First-principles data

When a nanosheet of Br6 Pb1 Ti1 (#146) (2 layers) is calculated with rSCAN (remark: doubtful), the ionization potential (IP) is 7.2 eV.
We ran LAK on a neutral As-on-Sb antisite (site 3 of 3) in ordered AlAs0.5Sb0.5 (#1) (24-atom cell, from the pure elements) (remark: doubtful: it includes the strain energy of another functional's geometry) and found that its formation energy E_f is -1.0 eV.
When the (0001) surface plane of O3 Sc2 (#167) (7.1 Å film) is calculated with GGA-PBEsol, the surface energy γ is 1.2 J m-2.
When the (010) surface plane of ordered Ga0.6Al0.4P0.8As0.2 (#8) (7.8 Å film) is calculated with GGA-PBE (remark: doubtful: it includes the strain energy of another functional's geometry), the surface energy γ is 0.8 J m-2.
We ran LDA on a sheet of CdMnCl4 (C2/m) (2 layers) and found that its electron affinity (EA) is 4.9 eV.
When the (10-10) surface of Pd5Ni (P-3m1) (4.8 Å film) is calculated with MEAM (force field), the surface energy γ is 1.5 J m-2.
When Ag2As2S3Te3 (Cm) is calculated with r²SCAN, the density of states within about 0.4 eV of the Fermi energy is 0.238 states/eV per atom.
When a neutral Pd-site vacancy in NiAs-type PdSb (32-atom cell, Sb-rich) is calculated with r²SCAN (remark: doubtful: it includes the strain energy of another functional's geometry), the formation energy E_f is 0.1 eV.